* CaSnF6 (Fm-3m, No. 225): HSE06+BSE lowest direct exciton binding energy 3.037 eV, optical gap (lowest bright exciton) 5.801 eV, refractive index n at 589 nm with electron-hole interaction 1.421
* Zr5Ga (P4/mmm, No. 123): MS-PBEl atomic volume 22 Å^3/atom
* VHf2WC4 (Pmmm, No. 47): MACE-MPA-0 (machine-learned potential) arithmetic mean of the Voigt and Reuss shear moduli 184.6 GPa, Hill Young's modulus EH 459.2 GPa, Hill-averaged Poisson ratio 0.244, polycrystalline longitudinal sound velocity 6.758 km s⁻¹, isotropic aggregate VS 3.934 km s⁻¹, elastic Debye temperature θD 581.9 K
* La4Cu3Ge (Pmm2): MACE-MPA-0 (machine-learned potential) formation energy from the elements -0.3 eV per atom
* rutile-type RuO2: WC DOS within ~0.2 eV of EF 0.571 states/eV per atom
* Cs3TlF4 (R3m), -1% biaxial strain in the (0001) plane: PET-MAD-S 1.6 (machine-learned potential) atomic volume 26 Å^3/atom
* Mg2AgInSe4 (I-42m): optB86b-vdW (remark: doubtful: it includes the strain energy of another functional's geometry) formation energy from the elements -0.8 eV per atom
* Li2SrOsO6 (Fm-3m): PBEsol atomic volume 15 Å^3/atom
* La2PdTe (R-3m, No. 166): HSE06 atomic volume 31 Å^3/atom
* CsCO3 (R-3c, No. 167): PBEsol lowest zone-center optical phonon frequency (negative if imaginary) 23.85 cm-1, optical reflectance for 589 nm light 0.040 %, real refractive index (589 nm) 0.965, absorption index k at 589 nm 0.018, real refractive index (193 nm) 1.723, absorption index k at 193 nm 0.037
* Cu2ZnIn2Se5 (Cm, No. 8): r2SCANh atomic volume 24 Å^3/atom
* YScInN3 (I4mm, No. 107), +1.6% (001) biaxial strain, out-of-plane dimension fixed: HSE06 calculated minimum direct band gap 1.801 eV
* wurtzite CdS (P63mc), -1% uniaxial strain along [0001]: HSE06 calculated minimum direct band gap 2.251 eV [experiment: unstrained CdS (greenockite, P63mc): band gap = 2.4 eV]
* Mg2Nb2Ti (I4/mmm, No. 139): r²SCAN lowest zone-center optical phonon frequency (negative if imaginary) 68.91 cm-1
* Mg4Pd3In (P4/mmm, No. 123): PET-OMAD-S (machine-learned potential) (remark: doubtful: it relaxed to a cell whose proportions differ from the given one's by over 8%) formation energy from the elements -0.5 eV per atom
* ScHfRuNi (F-43m): HSE06 calculated VBM–CBM gap 0.0 eV
* Ni2InSn (P4/mmm, No. 123): LDA atomic volume 15 Å^3/atom
* Ra2AuInO4 (P4/mmm, No. 123), +0.75% biaxial strain parallel to (110): PBEsol strain-induced change in total energy 1.174 meV/atom, mean in-plane stress σ∥ (positive = tensile) 1.319 GPa
* CoNiCuAl2 (P3m1), +4.5% shear strain between [0001] and [1-100]: PET-OMat-S (machine-learned potential) strain-induced change in total energy 3.749 meV/atom, shear component of the stress tensor 2.025 GPa
* LiICl2 (P63/mmc): HSE06 electron band mass 0.53 mₑ
* TiTaCN (R-3m): N12 DOS within ~0.2 eV of EF 0.352 states/eV per atom
* VTe2 (R3m): r2SCAN+D3(BJ) lowest zone-center optical phonon frequency (negative if imaginary) 93.66 cm-1
* half-Heusler TiCoSb (F-43m): WC atomic volume 16 Å^3/atom
* NaZnSb (P63/mmc): PET-MAD-S 1.6 (machine-learned potential) single-crystal elastic constant C44 20.64 GPa, Hill-averaged Poisson ratio 0.158, polycrystalline longitudinal sound velocity 4.002 km s⁻¹, isotropic aggregate VS 2.550 km s⁻¹, elastic Debye temperature θD 282.2 K